Within harmonic transition-state theory on RPBE//rev-vdW-DF2, *MoHO2F → *MoO2F + *H over Mo(110) is found to have a log10 of the forward rate constant in s⁻¹ (200 °C) of 11.5, a log10 of the forward rate constant in s⁻¹ (300 °C) of 11.9, a log10 of the forward rate constant in s⁻¹ (400 °C) of 12.1 and a log10 of the backward rate constant in s⁻¹ (300 °C, per site at unit coverages) of 9.8. Within DFT-HSE06, interstitial H in a stack of amorphous SiO2 sandwiched between Mo(110) electrodes, with an excess of 1.8 O per nm² (4.9 Å from the outer electrode plane, interface 1, amorphous SiO2 region, 8.9×10¹³ per cm²) (remark: one site in one model) is found to have a number of Bader electrons that the electrode gains from the defect of -0.25, a length of the H atom's shortest bond, to O of 0.960 Å and a Bader charge of the H atom of 0.65 e. Within optB88-vdW//rev-vdW-DF2, cyclo[CH2CH2CH2CH2CH2CH2CHCH]* + * → cyclo[CH2CH2CH2CHCH2CH2CHCH]* + H* over Cu(111) (remark: the same calculation in rev-vdW-DF2 missed its lab check) is found to have an activation barrier from the adsorbed reactant of 1.62 eV and an energy of the transition state relative to the gas-phase reactant of 0.72 eV. Migration of the zirconium interstitial in zinc-blende Si0.5Ge0.5 (an ordered alloy, path: the lowest for long-range travel, charge +1) was studied in DFT-PBEsol (remark: a change of spin could lower the barrier; not checked against measurements), where its lowest principal value of the saddle's elastic dipole less the ground state's orientation average (positive if it expands the crystal) equals -2.1 eV, its middle principal value of the saddle's elastic dipole less the ground state's orientation average (positive if it expands the crystal) equals 7.7 eV and its highest principal value of the saddle's elastic dipole less the ground state's orientation average (positive if it expands the crystal) equals 9.7 eV. Within r2SCAN with HSE06 band edges, sodium incorporated on the niobium sublattice (Na_Nb) in trigonal LiNbO3 (remark: not converged with the cell's size; a lower state may be missing; the carriers may be the host's own; a charge may not be stable; the host's gap is unsure; the carriers probably lie mostly on the host's atoms) is found to have a transition level above valence band (+4/+3) of 0.37 eV and a transition level below conduction band (+4/+3) of 4.66 eV. Within HISS + one-dimensional multiphonon theory with HSE06 coupling, yttrium incorporated on the hafnium sublattice (Y_Hf) in monoclinic HfO2 in P21/c, no. 14 (μ_tot(q = 0) = 1 μB, μ_tot(q = -1) = 0 μB) (remark: the same atoms are lower as another defect; the host also self-traps holes; from an extrapolated curve; near or past the s-wave limit, so it only shows fast capture; such values missed their lab check badly, and real capture can be far faster) is found to have a direct multiphonon capture cross-section at 300 K (hole capture at charge -1) of 1.5e-12 cm². Within DFT-r2SCAN, an In atom (bonded to 6 O; 3.36 Å from the defect) at interstitial H (charge -1; as H on metal; nearest metals Zn at 1.8 Å, In at 1.8 Å, In at 2.8 Å, Ga at 2.9 Å and In at 3.0 Å) in In-Ga-Zn oxide (amorphous, 4:1:1 metal atomic ratio) (remark: not checked against measurements; a learned potential made the glass; usually not the lowest form at this charge; without the cell's charged background, about 0.2 eV higher per unit of positive charge; with the core hole its sign may differ) is found to have an initial-state In 1s binding-energy shift (relative to its element's mean in the defect-free film) of -0.22 eV and an initial-state In 1s binding-energy shift (relative to the same atom without the defect) of -0.10 eV. An F atom (bonded to Mo; F-Mo 1.85 Å) of intact adsorbed MoF6 on bare NiAl(110) (coverage 1.08 per nm²) was studied in RPBE ΔSCF on r2SCAN+rVV10 geometries (remark: its lab check passed, but had no case like this; partly dissociated, with a bond stretched by over 18%), where its core-level F 1s binding energy (from the Fermi level, calibrated to one measured line) equals 683.86 eV.